DFT results

At the revTPSS level, UB4 (space group P4/mbm, #127) shows a μ_spin(U) of 0.00 μ_B.

According to B3LYP, ThSi2-type USi2 has a μ_spin(U) of 2.36 μ_B.